Calculated properties

According to r²SCAN, triclinic ordered AuIn0.8Al0.2 [P1] has a volume of 21.1 Å³/atom. At the r²SCAN level, ScSn [Cmcm] shows a L* value of 71, an a* (CIELAB colour) of 5, a CIELAB b* of -4 and a C* of 6.